Computed values

Calculations on the PtGa2/Si(110) metal-semiconductor junction with r2SCAN with HSE06 band edges (remark: this method failed a lab check: a barrier's change between two nitrides or other such compounds on Si or Ge) yield an electron barrier of 0.659 eV and a hole barrier of 0.460 eV.